Calculated properties

We ran DFT-r2SCAN on Ni₃Co₂Fe₅ in P4/mmm, #123 and found that its N(E) within ~0.4 eV of E_F is 0.722 states/eV per atom, its degree of spin polarisation around E_F is -62.06 % and its maximum site-projected spin moment is 2.856 Bohr magnetons.
When a Pb substitutional on Ge (site 1 of 2) in Pd₃PtGe₂Si₂ in Pm, #6 (dopant: Pb, 25%) is calculated with DFT-PBEsol, the N(E) within ~0.4 eV of E_F is 0.271 states/eV per atom.
When an atomically thin sheet of SnSSe in C2/m, #12 (1-layer) is calculated with PBE0@PBE, the calculated E_g^dir is 2.486 eV.
When a B substitutional on C (site 2 of 3) in W₂Zr₂C₃ in R3m, #160 (1 out of 12) is calculated with DFT-PBEsol, the substitution energy E_sub is 0.09 eV.
We ran r2SCAN+rVV10 on an atomically thin sheet of HfNCl (hafnium nitride chloride) in R3̄m, #166 (2-layer-thick film) and found that its calculated bandgap energy is 2.56 eV. Experiment gives bulk HfNCl (β, R-3m) a band gap of 3.5 eV (indirect, approximate).
When the (10-11) surface of Fe3Ni2 in R-3m (9.9 Å film) is calculated with DFT-PBE, the work function Φ is 4.53 eV.
When a Sn substitutional on Al in AlPt₃ in P4/mbm, #127 (dopant: Sn, 12.5%) is calculated with DFT-PBE (remark: doubtful: the average over energy may be far from the value at the Fermi level itself, and can even change the other way), the N(E) within ~0.4 eV of E_F is 0.504 states/eV per atom.
When InGa2Se2S in Cm is calculated with PET-OMAD-S+D3(BJ) (machine-learned potential), the bulk modulus K is 37 GPa.
When a Pb₂SeTe(112̄0) slab in R3̄m, #166 (4.5 Å thick layer) is calculated with DFT-r2SCAN (remark: doubtful: it includes the strain energy of another functional's geometry), the γ_surf is 0.23 J m-2.
We ran DFT-PBE on Sn₂PbCaCs₄Br₁₂ in I4/mmm, #139 and found that its V/N is 41.0 Å³/atom.
We ran MACE-MPA-0 (machine-learned potential) on NiPdGe₂ in P2₁/m, #11 and found that its bulk modulus K is 114 GPa.
When VTiSi₂ in Cmmm, #65 is calculated with DFT-PBEsol (remark: without LO-TO splitting), the ω_max(Γ) is 396 cm⁻¹.